At the PBEsol ΔSCF on r2SCAN+rVV10 geometries level, a C atom (in a molecule with no bond to the surface; bonded to 3 H and Hf) of intact adsorbed Hf(MeCp)2Me(OMe) on β-Si3N4(0001) surface with 6.0 NH2 and 6.0 NH groups per nm² (coverage 0.67 × 10¹⁴ cm⁻²) (remark: its lab check passed, but had no case like this) shows a C 1s core ionization energy (relative to the vacuum level of the surface with no adsorbate, calibrated using one experimental peak) of 287.36 eV.
At the HSE06 ΔSCF on r2SCAN+rVV10 geometries level, a C atom (in a molecule with no bond to the surface; bonded to 3 H and C; one of 6 alike) of intact adsorbed Mo(NtBu)2(NMe2)2 on α-cristobalite SiO2 (101) with silanol number αOH = 4.9 nm⁻² (single silanols) (coverage 0.61 × 10¹⁴ cm⁻²) (remark: its lab check passed, but had no case like this) shows a C 1s core ionization energy (relative to the vacuum level of the surface with no adsorbate, calibrated using one experimental peak) of 290.51 eV.